DFT results

We ran DFT (LDA) on MgYAuGa (space group F-43m) (-1% uniaxial strain along [110]) and found that its energy relative to the unstrained cell is 0.602 meV/atom and its uniaxial stress, positive in tension is -0.893 GPa.

We ran DFT (LDA) on AgCd2InS4 (space group I-42m) (-3% biaxial strain in the (001) plane) and found that its energy relative to the unstrained cell is 7.132 meV/atom and its mean in-plane stress, positive in tension is -1.616 GPa.